{"compound": "CGa2O", "space_group": "P-6m2", "method": "DFT (PBE)", "remark": "without LO-TO splitting", "highest optical phonon frequency at Γ [cm⁻¹]": 500}
{"compound": "Ag2I3K", "space_group": "Cmcm", "method": "DFT (PBEsol)", "remark": "without LO-TO splitting", "highest optical phonon frequency at Γ [cm⁻¹]": 164}